Simulation summary

Task: estimate the r2SCAN result for M6C-type W$_3$Fe$_3$C.
Answer: intermediate principal plasma energy normalized to the largest 1, integrated solar absorptance A$_{sol}$ of an optically flat surface 39 %, light transmittance τ$_v$ of a layer of thickness 200 nm under daylight illumination 0.00 %, negative of the ratio of the real to the imaginary part of the permittivity at 555 nm 0.03, reflectivity at 555 nm 59 % and reflectivity difference ΔR between polarisations at λ = 555 nm 0 points

Task: estimate the r2SCAN result for Sc$_7$Ni$_2$Te$_2$ in Imm2.
Answer: B$_0$ 77 GPa

Q: What does isotropic Eliashberg theory in r²SCAN give for TiGeSi in Cmcm?
A: The superconducting transition temperature from isotropic Eliashberg theory is 0.0 K.

Q: What does r²SCAN+rVV10 give for BeZnSi2P4 in I-4?
A: The ρ$_{calc}$ is 2.99 g/cm3, the energy above the lowest-energy combination of other phases is 10 meV atom⁻¹ and the E$_{coh}$ is 4.09 eV per atom.

Q: What does r2SCAN give for Sc$_7$BCl$_{12}$ in R3?
A: The formation energy from the elements is -2.14 eV per atom.

Task: estimate the anisotropic Eliashberg theory in r²SCAN result for Zr$_4$Ga$_5$ in I4/mmm.
Answer: anisotropic Eliashberg Tc with the r2SCAN functional (incl. SOC correction, if any) 0.7 K

Task: estimate the r2SCAN result for Nb$_3$Ni(1 1 1) in Pm-3n (no spin).
Answer: work function 3.77 eV

Task: estimate the PBEsol result for Sc5Mg4 in I4/mmm.
Answer: magnetic moment 0.15 Bohr magnetons per atom

Task: estimate the Boltzmann equation in r²SCAN, with Al's mass set to 69.7 result for MgAl$_2$O$_4$ spinel (temperature: 300, grain: 20, mass of: Al, mass: 69.7).
Answer: mean LTC at 300 K and 20 nm grain size from BTE calculations with the r2SCAN meta-GGA after changing one element's atomic mass 6.40 W/m·K

Task: estimate the r2SCAN result for ordered Hg$_{0.25}$Cd$_{0.75}$S in P-43m.
Answer: clamped-ion permittivity ε$_∞$ computed with the r2SCAN functional 6.25

Task: estimate the HSE06 result for Ag$_2$HgSiS$_4$ in Pna2$_1$.
Answer: theoretical band gap 1.97 eV

Task: estimate the r2SCAN result for Sc$_3$TaN$_4$(10-10) in P6$_3$/mmc.
Answer: surface formation energy 2.03 J/m^2

Task: estimate the r2SCAN result for Ba$_2$CaWO$_6$(1 0 1) in I4/m.
Answer: surface formation energy 1.17 J/m^2

Q: What does Meep, on r²SCAN give for Hf$_4$NiIr in I422?
A: The polarization extinction ratio (PER) of the wire grid at 365 nm is 25.2 dB and the 365 nm transmittance as a wire-grid polarizer is 65 %.

Task: estimate the HSE06 result for Ag$_2$Se in Pnma.
Answer: theoretical band gap 0.30 eV
Experiment gives Ag2Se (β) a band gap of 0.07 eV.

Task: estimate the r²SCAN+rVV10 result for Bi2ScS4Br in P21/m.
Answer: shear modulus μ 14 GPa and E 36 GPa

Q: What does HSE06+D3 give for chalcopyrite CuAlS$_2$?
A: The formation energy from the elements is -0.97 eV per atom.

Task: estimate the r2SCAN result for SrCo$_2$In$_9$(10-11) in P6/mmm (no spin).
Answer: surface formation energy 0.76 J/m^2

Q: What does r²SCAN+rVV10 give for La$_2$Ni$_2$Zn in Immm?
A: The magnetic moment is 0.00 Bohr magnetons per atom.

Q: What does r²SCANh give for ordered BeSn$_{0.5}$Ge$_{0.5}$P$_2$ in I-4?
A: The volume per atom is 18.6 Å³ per atom.

Q: What does r²SCAN+rVV10 give for Mo$_3$Te$_3$Br in R-3?
A: The B$_0$ is 38 GPa.

Task: estimate the r2SCAN result for MgMn$_2$SnO$_6$ in R3.
Answer: B$_0$ 173 GPa

Q: What does r²SCAN+rVV10 give for Ti3GaO in Pm-3m (remark: the magnetic order is undecided)?
A: The magnetic moment is 0.55 Bohr magnetons per atom.

Task: estimate the r²SCAN+rVV10 result for ordered InSe$_{0.75}$S$_{0.25}$(11-20) in P6$_3$mc.
Answer: surface formation energy 0.77 J/m^2